| Crystal | Symmetry | Case | Theory | Rigid decohesion energy at an opening of 0.25 Å [J/m^2] | Rigid decohesion energy at an opening of 0.45 Å [J/m^2] | Rigid decohesion energy at an opening of 0.55 Å [J/m^2] | Rigid decohesion energy at an opening of 0.65 Å [J/m^2] | Rigid decohesion energy at an opening of 0.9 Å [J/m^2] | Rigid decohesion energy at an opening of 1.4 Å [J/m^2] |
|---|---|---|---|---|---|---|---|---|---|
| Ru | P63/mmc | cleavage through a sheet of Co on Ru sites in the (0001) plane, 5.26 Co per nm² or 1 per 3 primitive cells of the plane, neutral cell, cut between atomic planes 2.13 Å apart | r²SCAN | 0.459 | 1.142 | 1.511 | 1.879 | 2.745 | 4.055 |